Calculated properties

Crystal, Space group, Case, Method, Remark, Result
reaction Hf(NH3)Cp2Cl* → Hf(NH3)Cp2* + Cl* on Hf/N-terminated HfN(100), -, -, rev-vdW-DF2, this method puts whole depositions too far uphill, reaction energy with each species adsorbed separately -1.04 eV
clean Ge(100)-p(2×2) buckled-dimer surface after addition of 18.8 O atoms per nm², -, "recoil ejection of GeO from the surface, outward normal recoil on the GeO moiety as a whole, bridging ligands shared with neighbours included, surface coordination 3 Ge-O/1 O-Ge, Ge 1.11 Å down from the highest atom, 1.28 nm² surface cell, 0 K", RPBE on r²SCAN geometries, the same calculation in r2SCAN missed its lab check on differences between elements' cohesive energies, frozen-fragment dissociation energy for loss of neutral GeO 9.07 eV
amorphous ternary oxide containing gallium and zinc in a mole ratio of 5 to 1, -, "Ga atom (bonded to 6 O at 1.87 to 2.19 Å), quenched structure 8, no defects", HSE06 on r²SCAN geometries, such values missed their lab check; a learned potential made the glass, ⁷¹Ga QCC (C_Q) -18.3 MHz
α-cristobalite SiO2(101) with 4.9 single silanols per nm², -, "C atom (in a molecule with no bond to the surface; bonded to 3 H and N; one of 4 alike) of intact adsorbed tetramethylethylenediamine, coverage 0.61 per nm²", r²SCAN+rVV10, -, smallest bonded C–H distance 1.09 angstrom; length of the longest carbon–hydrogen bond 1.10 angstrom; bonded C–N distance 1.46 angstrom; vertical position with respect to the top non-H surface atom prior to adsorption 1.7 angstrom
"PtSSe (Se/Pt/S, bottom to top) atop monolayer SnS2, AbC AcB stacking", -, "stacking listed bottom to top, anions in uppercase, layers strained to a common in-plane lattice constant", r²SCAN+rVV10, not checked against measurements, "highest valence-band energy minus the top-side vacuum energy, at 0.41 of the way from the Γ point to the K point -6.653 eV; VBM weight on layer 1 from the bottom 2 %; VBM weight on layer 2 from the bottom 98 %; E_C(M) − E_vac,top -5.832 eV; contribution of layer 1 from the bottom to the conduction band minimum 96 %; contribution of layer 2 from the bottom to the conduction band minimum 4 %"
reaction TiCpCl3* → TiCl3* + (Cp)* on Al-terminated Al3Ti(110) precovered with 5.0 C2H5 per nm², -, lateral cell area: 1.4 nm², harmonic transition-state theory on RPBE//rev-vdW-DF2, "the program warned about an electronic state; the layer rearranges into a higher form than its reference, and a lower one may exist; a lower path, on which other bonds change too, may exist; may be too fast, as any rise to the separated fragments isn't counted; the reactant is unbound in this method, so this means little", log10(k_f/s⁻¹) at 200 °C -37.5; log10(k_f/s⁻¹) at 300 °C -28.6; log10(k_f/s⁻¹) at 400 °C -22.3
the reaction SiH2I2* → SiHI2* + H* on Si-terminated NiSi2(111) precovered with 7.8 CO per nm², -, 1.15 nm² cell, harmonic transition-state theory on optB88-vdW//rev-vdW-DF2, "the same calculation in rev-vdW-DF2 missed its lab check on clean surfaces' barriers; the surface itself rearranges; the layer rearranges into a lower form than its reference; the layer has a lower arrangement that the search missed; counts from the reactant's rearranged layer; the top may be too high, as its layer is in a higher form than the reactant's; the layer is metastable", log10(k_f/s⁻¹) at 200 °C 1.3; log10(k_f/s⁻¹) at 300 °C 3.2; log10(k_f/s⁻¹) at 400 °C 4.6
a free-standing (110) film of 6 cation layers cut from rutile (P42/mnm) TiO2, -, "2×1 cell, bare, doped with 2 Y for Ti and 1 O vacancy per 38 Å² cell, dopants in the outermost cation layer", r²SCAN+rVV10, not checked against measurements; includes a lasting rearrangement of the host, "mean change on doping in the bond vectors of cation layer 1, counted from the face near the dopants 1.11 angstrom; mean change on doping in the bond vectors of cation layer 2, counted from the face near the dopants 0.28 angstrom; mean change on doping in the bond vectors of cation layer 3, counted from the face near the dopants 0.10 angstrom; mean change on doping in the bond vectors of cation layer 4, counted from the face near the dopants 0.05 angstrom; mean change on doping in the bond vectors of cation layer 5, counted from the face near the dopants 0.03 angstrom; mean change on doping in the bond vectors of cation layer 6, counted from the face near the dopants 0.01 angstrom"
a-InGaZnO4 terminated by OH at an areal density of 6.9 nm⁻², -, "band of the skeletal bend at Al bonded to two Cl and two O (mixed with the Al-Cl stretch of Cl bonded to Al and In; Zn-O stretch of O bonded to Al and two Zn; one mode per cell) at the reacting site before the step O-AlCl2* + H2O → O-AlCl(OH)* + HCl (earlier: AlCl3 monomer binds at O-H and loses Cl as HCl), A_cell = 1.2 nm²", DFT (PBEsol), "not checked against measurements; one small patch, and a learned potential made the glass; less sure, as it couples to atoms that were held; rough, from few k-points", "I_IR per cell (in-plane, x + y) 110 km/mol"
gallium aluminum arsenide (Ga7AlAs8), "F-43m, No. 216", "Fe_Ga center, ordered alloy, 24g site, 4 As neighbours at a mean 2.46 Å", r²SCAN with HSE06 band edges, such peaks were too low in GaN; this method missed its lab check on levels, "E_em (radiative e⁻ capture, initial charge 0) 0.66 eV"
monoclinic Ga2O3, -, "N_O–H_i center, 3-fold Ga-coordinated O site, mean distance 1.87 Å, total magnetic moment 1 μB for q = +1 and 0 μB for q = 0, metastable configuration for q = 0", r2SCAN meta-GGA, one charge is never the lowest (negative U); this method missed its lab check, (+1/0) CTL above the VBM 1.81 eV; donor ionization energy (+1/0) 1.21 eV
phosphosilicate glass with one P to eight Si (modelled as Si32P4O74), -, "reaction P=O + HCl → P(Cl)-OH of one molecule with one P=O bond, at one 1.45 Å bond picked for a low transition state and for a low product, with the attacked P bonded to 4 O, and the double bond's O to 1 P", PBE0-D3(BJ) on r²SCAN+rVV10 geometries, the glass is a bond-switching model; a higher saddle may lie on the way, computed gamma-point energy gap of the simulation cell at the TS geometry 6.58 eV
an As dangling bond (backed by two Ga and one In) near the interface of Al2O3 on In0.5Ga0.5As(110), -, "1.1 Å into the In0.5Ga0.5As from interface 2, the lower (110) face of In0.5Ga0.5As against Al2O3, total charge -1, reaction: As-H + H in a bond of the channel → bare As + H2", HSE06 hybrid DFT, one path at one site in one model; the bonds that change differ from those named; the products have a lower arrangement; not checked against measurements, "energy of the final state relative to the neutral dangling bond alone, H2 in the gas and an electron at the conduction edge of In0.5Ga0.5As 0.49 eV"
C-type Sc2O3, -, "V_Sc–H_i center, charge 0, C1 symmetry, local vibrational mode: the 2nd highest of 4, a bend or wag of H across its bond to O", PBEsol at r²SCAN's lattice, -, wave number within the harmonic approximation 912 cm-1
gaseous [GaBr3]2, -, name: gallium tribromide dimer, G0W0@ωB97X-D3(BJ)//ωB97X-D3(BJ), not checked against measurements, "binding energy of occupied level 14 counted down from the HOMO, degenerate levels counted once 28.0 eV; binding energy of occupied level 15 counted down from the HOMO, degenerate levels counted once 28.1 eV"
an O vacancy near the interface of HfO2/SiO2 on Si(110), -, "1.9 Å into the amorphous SiO2 from interface 1, the upper (110) face of Si against SiO2, at a site bonded to 2 Si", HSE06 hybrid DFT, one site in one model; a nearby site is lower; a lower state of another sort isn't counted; the defect moves or rebonds away from this site; not converged with the cell's size; this method missed its lab check, effective U for charge state +1 -1.32 eV
w-ZnO with 8.33% S on the anion sublattice, -, "no applied stress, Zn48O44S4 supercell, polarization reversed uniformly by way of the layered hexagonal phase", r²SCAN+rVV10, not checked against measurements, "barrier height for polarization switching 151.5 meV per formula unit; relative energy of the reversed state (initial state = 0, dopants not redistributed) 0.0 meV per formula unit; half of the polarisation reversal 2P_s along the c-axis 83.2 μC/cm2"
Ge in place of one Ti atom 2.2 Å below the Ti(0001) surface, -, -, rev-vdW-DF2, "magnetic, but relaxed without spin", z(Ge) − z(top atoms of clean surface) -2.29 angstrom; Ge offset from the lattice site 0.12 angstrom; closest germanium–titanium contact distance 2.73 angstrom; AIM atomic charge q_Ge -1.62 e; largest host-lattice atomic displacement u_max 0.14 angstrom
diamond cubic Si, -, "Bi_Si center, charge 0, spin 1/2, about Td symmetry, nucleus: Si with 3 Si at 2.33 Å and 1 Bi at 2.63 Å, with the most spin, mean of 4 alike", DD-PBE0 on HSE06 geometries, the cell is far too small for this state, Voronoi spin population of the atom 0.050 electrons
"amorphous Si2N2O with 1.7 NH2, 3.4 OH and 3.4 NH per nm²", -, "Cl atom (bonded to Hf; one of 4 alike) of intact adsorbed HfCl4, coverage 0.85 per nm²", PBEsol ΔSCF on r²SCAN+rVV10 geometries, "not checked against measurements; one small patch, and a learned potential made the glass; the surface is metastable, as it has a lower form", ΔBE(Cl 2p3/2) vs. Cl bonded to Hf in HfCl4(g) -2.49 eV
titanium silicide (TiSi2), "Fddd, No. 70", "random distribution of Nb on the Ti sublattice, 36% of Ti sites, equivalent to 11.9 per 100 total lattice sites", DFT (PBEsol), -, closest Nb···Nb contact 3.18 angstrom; closest Nb···Ti contact 3.18 angstrom; closest Nb···Si contact 2.56 angstrom; closest Ti···Ti contact 3.18 angstrom; closest Ti···Si contact 2.52 angstrom; closest Si···Si contact 2.49 angstrom
P on Si's site with added H near the interface of nitrided SiO2 on the polar faces of 4H-SiC, -, "3.3 Å into the 4H-SiC from interface 1, the Si face, (0001), of 4H-SiC against nitrided SiO2", r2SCAN meta-GGA, one site in one model; the passivant doesn't stay bonded at the defect; not checked against measurements, "binding energy of H relative to a free H atom (positive if bound), charge state 0 before and after binding 2.33 eV; E_b vs. free H atom (E_F = E_v + E_g/2 in 4H-SiC, > 0 if bound) 1.03 eV; binding energy relative to an isolated H atom with the Fermi level at the conduction band minimum of 4H-SiC (positive = bound) 2.27 eV"
"amorphous multicomponent oxide with In, Ga and Zn cations in a mole ratio of 2:1:3", -, "Zn atom (bonded to 5 O at 1.93 to 2.31 Å), quenched structure 3, no defects", r2SCAN meta-GGA, "such values missed their lab check; a learned potential made the glass; the sign means little, as η is near 1", ⁶⁷Zn quadrupole coupling constant (C_Q) 24.0 MHz; asymmetry parameter of the nuclear quadrupole interaction 0.97
amorphous ZrSiO4, -, "reaction Zr-O + NH3 → Zr-NH2 + H-O of one molecule with one Zr-O bond, at one 2.19 Å bond picked as typical, with the attacked Zr bonded to 7 O, and the leaving O to 1 Si and 2 Zr at angles of 102° and 105° to the bond", rev-vdW-DF2 on r²SCAN+rVV10 geometries, the same calculation in r2SCAN+rVV10 missed its lab check on reaction energies; a learned potential made the glass; other bonds change too; the search is unsure in glasses with a metal; includes a lasting rearrangement of the glass, "Δ_rE relative to the infinitely separated molecule and glass, negative if exoergic 0.62 eV"